Computed values

Q: What does vdW-DF2 give for V5Mo2 (space group C2/m)?
A: The D(E) averaged from about 0.2 eV below to about 0.2 eV above EF is 1.176 states/eV per atom.